Computed values

PBEsol on HSE06 geometries gives interstitial Cr in diamond-cubic Ge (Fd-3m) (at the measured lattice, charge +1, spin 5/2, about Td symmetry, nucleus: Cr with 10 Ge at 2.57 to 2.86 Å, part of the defect and with the most spin) (remark: not checked against measurements) a quadrupole coupling eQVzz/h of ⁵³Cr of 0.00 MHz.
r²SCAN+rVV10 predicts that perovskite (CaTiO3)_8 containing 4 Ca-site Ba and 4 Ti-site Zr (SG P1, 1 SQS cell, unstressed) (remark: not checked against measurements) has an effective coordination number of Ba of 10.4, a largest displacement of Ba from its ideal site of 0.18 Å, a mean bond length of Ti of 1.934 Å, a shortest bond of Ti of 1.789 Å, an effective coordination number of Ti of 4.9 and a largest displacement of Ti from its ideal site of 0.29 Å.
r²SCAN ΔSCF gives an O atom (bonded to 4 Hf at 2.09 to 2.49 Å; 3.9 Å from the defect's centre; 4.2 Å into the amorphous HfO2 from the electrode's outer plane) at interstitial O (1.2 Å outside the electrode's outer plane) in a stack of non-crystalline HfO2 confined between the (001) faces of two Ti3AlC electrodes (remark: atoms' shifts narrowly missed their lab check; one small model of the interface; includes a wider rearrangement of the stack; the stack's own moments are left out; the shift's zero is unsure by a few tenths of an eV) a core-level O 1s binding-energy shift (relative to the mean line 3 to 5.5 Å from the metal in the amorphous HfO2 without the defect) of 0.15 eV.
ωB97M-V/SMD//B3LYP-D4 predicts that HF2⁻-mediated Al–N bond scission in the AlN model cluster Al(OH)F(H2O)-NHAl(OH)2(H2O) in water (microsolvated by 3 extra waters, 1 mol/L etchant, metal binds the entering ligand first) (remark: this method missed its lab check; the change with temperature is unreliable; rough, as its top isn't a saddle; the metal has fewer neighbors than in many solids, so may react far more easily than its film; the metal may hold too few waters; ωB97M-V's barriers on metals are below measured ones; forms with a further bridge, which can be much lower, were left out) has a Gibbs energy barrier at 80 °C (largest rise from the reactants or any minimum reached first) of 43.7 kJ/mol and a log10 of the Eyring rate per bond in s⁻¹ (80 °C, 1 mol/L of etchant) of 6.4.